Relaxed structures from a DFT study of these cases:
- solid C3H9BF3P (SMILES C[P+](C)(C)[B-](F)(F)F); molecular crystal
- gaseous C3H9BF3P (SMILES C[P+](C)(C)[B-](F)(F)F)

They can include metastable forms, forms that only their symmetry keeps from distorting, and reference structures, such as a clean host or a free molecule. Many lattices were held, and may come from another functional.

The crystal (C3H9BF3P), relaxed in rev-vdW-DF2 with the lattice free:
{"group": "P2_1/m", "cell": {"a": 5.77, "b": 9.088, "c": 6.639, "beta": 113.78}, "sites": [["B", "2e", 0.107, 0.75, 0.0983], ["C", "2e", 0.2146, 0.25, 0.4167], ["C", "4f", 0.2643, 0.5906, 0.7443], ["F", "2e", 0.1484, 0.25, 0.925], ["F", "4f", 0.2315, 0.622, 0.2099], ["H", "2e", 0.2141, 0.25, 0.5823], ["H", "4f", 0.1787, 0.01, 0.7762], ["H", "4f", 0.2477, 0.5912, 0.5731], ["H", "4f", 0.314, 0.1515, 0.397], ["H", "4f", 0.4656, 0.5942, 0.8569], ["P", "2e", 0.1059, 0.75, 0.7921]]}

A free molecule (1 B, 3 C, 3 F, 9 H and 1 P atoms), relaxed in rev-vdW-DF2:
17
pbc="F F F"
H -1.359 0.153 -2.021
H 0.157 1.109 -2.13
H -1.208 1.725 -1.165
H -2.1 -1.166 0.433
H -1.055 -1.05 1.89
H -1.963 0.38 1.339
H 1.655 -1.251 -1.219
H 1.198 -2.066 0.298
H 0.109 -2.161 -1.128
F 1.716 0.46 2.134
F 0.528 2.332 1.412
F 2.314 1.527 0.149
B 1.29 1.222 1.046
C -0.674 0.815 -1.473
C -1.42 -0.515 1.002
C 0.808 -1.519 -0.572
P 0.005 0.004 0.004
